second intermediate in the aqueous cleavage of the Si-Si bond of Si(SiH3)2(OH)-SiH3 (a cluster model of silicon) by F⁻, 2 further explicit waters, etchant at 1 mol/L, associative path; at this point: with the bond broken and a new group on the center by B3LYP-D4/C-PCM -> d(Si–Si) for the bond to the leaving group 4.084 Å, length of the new Si-F bond 1.646 Å, entering group–reaction centre–leaving group bond angle 108 degrees
wurtzite aluminum nitride (P6_3mc, #186), substitutional selenium on the nitrogen site (Se_N), charge -1, no free-carrier scattering, 1e20 defects/cm³ by HSE06 (partly with r²SCAN force constants) + T-matrix and Boltzmann transport (remark: the same calculation in r2SCAN missed its lab check on dopants that give free carriers; the defect's scattering is probably a little low) -> in-plane (⊥ c) lattice thermal conductivity at 300 K 115 W m-1 K-1, lattice contribution to the thermal conductivity in the c direction at 300 K 114 W m-1 K-1